Computed values

Q: What does r²SCAN give for the (100) surface plane of orthorhombic perovskite calcium hafnium sulfide (7.0 Å thin film)?
A: The calculated band gap is 2.3 eV.

Task: estimate the r²SCAN result for the (100) surface plane of tetragonal RhAg8 (#139) (8.5 Å thin film) (remark: doubtful).
Answer: work function 4.1 eV

Q: What does r²SCAN give for manganese at the indium position in w-indium nitride (dopant: Mn, 6.25%)?
A: The net spin moment of the cell is 3.926 μB and the largest spin moment on one atom is 3.373 μB.

Q: What does HSE06 give for carbon at the boron position in rhombohedral Ca2IrB (#160) (substituted fraction x = 1/13)?
A: The density of states within about 0.4 eV of the Fermi level is 0.443 states/eV per atom.

Q: What does HISS give for MgPt3Ga3 (R-3)?
A: The density of states within about 0.4 eV of the Fermi level is 0.205 states/eV per atom.

Task: estimate the r²SCAN result for the (010) surface plane of orthorhombic Ca6PdAu5 (#65) (22.6 Å thin film).
Answer: surface energy 0.7 J/m²

Q: What does HSE06 give for Pb substituting for Ga in In5Ga3As8 (R3) (1 in 6)?
A: The calculated widest gap near the Fermi level is 0.494 eV and the calculated gap between filled and empty levels is 0.000 eV.

Task: estimate the r²SCAN result for Co2TlSe2 (I4/mmm) (remark: doubtful: it relaxed to a cell whose proportions differ from the given one's by over 8%).
Answer: density of states within about 0.2 eV of the Fermi level 0.516 states/eV per atom, spin polarisation near the Fermi level -41.12 % and largest spin moment on one atom 2.152 μB
As measured, it has an ordered moment of 0.46 μB (for Co, incommensurate helical structure, moments in ab-plane, neutron diffraction).

Task: estimate the r2SCAN+D3(BJ)-ATM result for the (110) surface plane of tetragonal rubidium aluminate (#122) (15.8 Å thin film).
Answer: surface energy 1.4 J/m²

Task: estimate the r2SCAN+D3(BJ) result for a freestanding sheet of tetragonal ytterbium oxybromide (#129) (3 monolayers).
Answer: cleavage energy 0.3 J/m²

Q: What does HSE03 give for Ag2Al2S3Te (C2)?
A: The calculated widest gap near the Fermi level is 2.412 eV and the calculated gap between filled and empty levels is 2.412 eV.

Q: What does AM05 give for chlorine at the selenium position in kesterite Ag2ZnGeSe4 (substituted fraction x = 1/16)?
A: The net spin moment of the cell is 0.926 μB and the largest spin moment on one atom is 0.284 μB.

Task: estimate the r²SCAN result for the (101) surface of LaCu2Zn4 (I4/mmm) (4.0 Å film).
Answer: surface energy 1.3 J/m²

Task: estimate the r²SCAN result for a (100) film of SrAuP (about 8 Å thick (on the ordered crystal's own axes), with Cu for the outermost Au).
Answer: work function 3.1 eV

Q: What does BLYP give for nickel at the thallium position (site 1 of 2) in rhombohedral RbScTl2Cl6 (#146) (substituted fraction x = 1/6) (remark: doubtful: it includes the strain energy of another functional's geometry)?
A: The substitution energy is 3.1 eV.

Task: estimate the PBEsol result for the (0001) surface plane of rhombohedral PtNi2Cu3 (#166) (18.8 Å thin film).
Answer: density of states within about 0.2 eV of the Fermi level 0.969 states/eV per atom, spin polarisation near the Fermi level -49.90 % and largest spin moment on one atom 0.498 μB

Task: estimate the PBEsol result for triclinic Sr4Ca6Pd3Ir (#1).
Answer: volume 30 Å³ per atom

Task: estimate the PBEsol result for Pd2AgZn6 (P-62m).
Answer: bulk modulus 125 GPa

Q: What does r2SCAN+SOC give for the (110) surface plane of cubic AuInSn (#216) (11.7 Å thin film)?
A: The density of states within about 0.2 eV of the Fermi level is 0.432 states/eV per atom.

Task: estimate the PBEsol result for a neutral Zn vacancy (site 2 of 2) in BaSrZn2 (R3m) (28-atom cell).
Answer: density of states within about 0.4 eV of the Fermi level 0.957 states/eV per atom

Q: What does OFR2 give for a neutral vacant nitrogen site (site 2 of 2) in trigonal In4N2PAs (#156) (32-site supercell, all Δμ = 0 relative to the elemental phases) (remark: doubtful: it includes the strain energy of another functional's geometry)?
A: The defect formation energy is 0.8 eV.

Q: What does HSE06 give for Fe7Ir (I4/mmm)?
A: The density of states within about 0.2 eV of the Fermi level is 0.387 states/eV per atom, the spin polarisation near the Fermi level is -36.43 % and the largest spin moment on one atom is 3.161 μB.

Q: What does HSE06 give for the (111) surface plane of cubic Ca2Rh (#225) (15.7 Å thin film)?
A: The density of states within about 0.2 eV of the Fermi level is 0.658 states/eV per atom.

Q: What does r²SCAN give for monoclinic Au2Ag3Zn6 (#12) (remark: doubtful)?
A: The density of states within about 0.4 eV of the Fermi level is 0.288 states/eV per atom.